Calculated properties

formula, symmetry, theory, incompressibility [GPa]
Mg2Co2Ge, P4/mbm, PBEsol, 112
BaSr2Si3O9, R3m, SevenNet-l3i5+D3(BJ) (machine-learned potential), 134
IrTiSi, P-6m2, HSE06, 234
Ag2SiTe3, Cmc21, PBEsol, 49
ordered YSe1.5S0.5, P1, SevenNet-0+D3(BJ) (machine-learned potential), 62
La2Ru2Ga, C2/c, r²SCAN, 84
ZrIr2Co, C2/m, PET-OMat-S (machine-learned potential), 235
Ni6SnTeSe, I4mm, PBEsol, 138